Computed values

B at the bcc W Σ5 (310)[001] symmetric tilt GB, area per solute atom of 0.79 nm² by DFT-PBEsol (remark: only its sign in r2SCAN was checked against measurements) -> Rice-Wang change in work of separation per solute atom, solute at its most stable site on either fracture surface (negative if embrittling) 0.54 eV
polar orthorhombic (Pca21) HfO2, clamped to the polar phase's (001) plane at +1% biaxial strain, in its own lowest orientation by r2SCAN+rVV10 -> ECN of Hf 6.8, average bond distance of Hf to its bonded neighbors 2.136 Å, ECN of O 3.4, average bond distance of O to its bonded neighbors 2.135 Å
homogeneous gas reaction in which TiI4 and Al(CH3)3 swap ligands to yield Ti(CH3)I3 and Al(CH3)2I by r2SCAN-D4//ωB97X-D3(BJ) (remark: not checked against measurements) -> reaction enthalpy ΔH_r (298 K) 0.7 kJ/mol
amorphous InGaZnO4 with a low mass density of 4.75 g cm⁻³, O atom (bonded to 1 In, 2 Ga and 1 Zn; 3.13 Å from the defect) at an O vacancy (charge 0; the missing O was bonded to 1 In, 1 Ga and 2 Zn; nearest metals Zn at 2.1 Å, Ga at 2.2 Å, In at 2.3 Å, Zn at 2.4 Å and Zn at 3.0 Å) by DFT-r2SCAN (remark: such values missed their lab check; a learned potential made the glass) -> ¹⁷O C_Q -3.31 MHz, EFG tensor asymmetry 0.69
CH2C(CH)O* fragmentation step giving CHCO* + CH2* on an Cu(111) slab by harmonic transition-state theory on r2SCAN+rVV10//rev-vdW-DF2 (remark: the same calculation in rev-vdW-DF2 missed its lab check on barriers) -> log10 k_fwd (s⁻¹) at 200 °C 3.2, log10 k_fwd (s⁻¹) at 300 °C 5.2, log10 k_fwd (s⁻¹) at 400 °C 6.6, log10(k_rev/s⁻¹) at 300 °C, per site at unit coverages 7.1
TiSi (space group Pnma), O migration by the interstitial mechanism, in the fastest direction, along [010], under 1 bar of O2, as if the solution stayed dilute and no compound formed by r2SCAN + harmonic transition-state theory (remark: not checked against measurements; beyond the dilute limit, so only a formal value) -> base-10 logarithm of the permeability in atoms per meter per second at 100 °C 25.9, base-10 logarithm of the permeability in atoms per meter per second at 400 °C 22.2, base-10 logarithm of the permeability in atoms per meter per second at 800 °C 20.5
AlN(0001) with a mixed 3:1 NH2:NH3 termination, one group on every top Al atom, reaction Ru(tmm)(CO)3 → Ru(tmm)(CO)2* + CO (Ru(tmm)(CO)3 = tricarbonyl(trimethylenemethane)ruthenium), 10 Pa gas pressure, 1.00 nm² cell by transition-state theory on ωB97M-V//r2SCAN+rVV10 (remark: r2SCAN+rVV10 missed its lab check on sticking probabilities; the polar slab has an unscreened field; the saddle may be that of another motion) -> k_B T² d ln k/dT for the reaction from the adsorbed state at 250 °C 2.02 eV, log10(k/s⁻¹) from the adsorbed state at 250 °C -6.2, log10 of the reverse rate constant in s⁻¹ at 250 °C 0.0, base-10 logarithm of the reactive sticking coefficient, 250 °C -18.9
pristine (0001) facet of hexagonal-phase La2O3, C atom (in C2H6N; bonded to 3 H and N, and to La of the surface; C-N 1.45 Å, C-surface La 3.11 Å) of the adsorbed product of the step Hf(NMe2)4 → Hf(NMe2)3* + NMe2*, θ = 0.83 nm⁻² by r2SCAN ΔSCF on r2SCAN+rVV10 geometries (remark: not checked against measurements; the product may have lower forms; a little less sure, as it converged slowly) -> C 1s XPS chemical shift vs. C bonded to 3 H and one N in gaseous tetrakis(dimethylamido)hafnium -0.69 eV, C 1s final-state shift referenced to C bonded to 3 H and N in gaseous TDMAHf -1.32 eV